Calculated properties

Compound & Case & Method & Remark & Result \\
\hline
α-cristobalite SiO₂(101) surface with 4.9 OCH₃ groups per nm² & etch step (*O)3Si(OCH3) + HF(g) + NH3(g) → (*O)2SiF(OCH3) + *OH + NH3(g) (HF breaking the Si-O back bond, with NH3 as the proton's relay), 1.63 nm² cell & HSE06-D3(BJ)//r2SCAN+rVV10 & not checked against measurements & coadsorption energy E_coads of both reactant molecules (negative = bound) -1.05 eV; E_rxn (non-interacting products minus non-interacting reactants) 0.50 eV; ΔE_rxn (separated reactants → separated products, best site found) -0.27 eV; energy change on forming the adsorbed products from the separated reactants -0.03 eV \\
Ge(100)-(2×1) bearing one H and one SH per dimer, with the SH groups lined up along one side of the row & etch step (*Ge)2(*GeH)Ge(SH) + HF(g) + HF(g) → (*Ge)2(*GeH)GeF + HF(g) + H2S(g) (HF replacing SH, with a second HF as the proton's relay), at a site where one Ge atom starts bonded to S at 2.26, Ge at 2.45, Ge at 2.46, Ge at 2.50 Å, 1.28 nm² cell & ωB97M-V//r2SCAN+rVV10 with a CCSD(T) cluster correction & not checked against measurements & coadsorption energy of the two molecules before reaction (negative = bound) -0.85 eV \\
NH₂/NH-terminated β-Si₃N₄(0001) (6.0 NH₂/nm², 6.0 NH/nm²) & etch step (*N)2(*NH)Si(CH3) + HF(g) + H2O(g) → (*N)2(*NH)SiF + CH4(g) + H2O(g) (HF replacing CH3, with H2O as the proton's relay), 1.50 nm² cell & HSE06-D3(BJ)//r2SCAN+rVV10 & not checked against measurements; a proton is already shared or passed in the adsorbed state & coadsorption energy E_coads of both reactant molecules (negative = bound) -1.28 eV \\
amorphous Si2N2O with 1.7 NH2, 3.4 OH and 3.4 NH per nm² & etch step (*NH)2(*O)SiF + HF(g) + HF(g) → (*NH)(*O)SiF2 + *NH2 + HF(g) (HF breaking the Si-N back bond, with a second HF as the proton's relay), at the Si that starts bonded to F at 1.59, O at 1.64, N at 1.69 and N at 1.71 Å, whose 1.71 Å bond breaks, 1.18 nm² cell & RPBE//r2SCAN+rVV10 & not checked against measurements; a proton is already shared or passed in the adsorbed state; one patch of a glass that a learned potential made; one site of one small amorphous model; the surface is metastable, as it has a lower form & coadsorption energy E_coads of both reactant molecules (negative = bound) -0.97 eV \\